First-principles data

H–Si(100)(2×1) with one Si–H bond per dimer atom, loss peak (mostly the Si-H stretch of SiH bonded to three Si) in the infrared difference spectrum (after less before, reacting groups only, field normal to the surface, 20 cm-1 line width) of the step Si-H* + Si(nPr)(OMe)3 → Si-Si(nPr)(OMe)2* + MeOH, 1.2 nm² per periodic cell
functional: r2SCAN+rVV10
remark: the product may have lower forms
vibrational frequency in the harmonic approximation: 2156 cm-1

alpha-quartz silica (P3₂21), (Liᵢ + C(Si)) complex, charge +1, C2 symmetry, local vibrational mode: the highest of 3, in a phonon gap
functional: RPBE at r2SCAN's lattice
remark: its lab check passed, but had no case like this
vibrational frequency in the harmonic approximation: 935 cm-1